DFT results

According to r2SCAN, Bi$_{Hg}$ (site 1 of 2) in monoclinic Cd$_3$Hg$_2$Zn$_2$S$_7$ (cadmium mercury zinc sulfide) in Cm (on 1 of 6 sublattice sites) has a length of lattice vector a of 7.010 Å, a cell length b of 4.047 Å, a c-axis lattice parameter of 24.05 Å, a mean dopant–neighbour distance over the 4 closest atoms of 2.705 Å and a volumetric strain based on volume per atom of 1.720 %.
At the PBEsol level, a (110) film of Zr8Sn (about 14 Å thick ({100} on the underlying cubic axes), with Ti for the outermost Zr) shows a WF of 3.95 eV.